DFT results

Task: estimate the r2SCAN-L result for Sr2HfTiSe6 (space group P4mm) (at 1 GPa).
Answer: density of states within about 0.2 eV of the Fermi energy 0.157 states/eV per atom

Q: What does WC give for BaSrSn4 (space group #10)?
A: The density of states within about 0.2 eV of the Fermi energy is 0.082 states/eV per atom.